{"formula": "LaYNi2", "sg": "Pm", "xc": "DFT-LDA", "remark": "doubtful: it includes the strain energy of another functional's geometry", "formation energy referenced to the Cmcm phases of LaNi and YNi [meV per atom]": 7.167}
{"formula": "La3YNi4", "sg": "Cm", "xc": "DFT-LDA", "remark": "doubtful: it includes the strain energy of another functional's geometry", "formation energy referenced to the Cmcm phases of LaNi and YNi [meV per atom]": 8.867}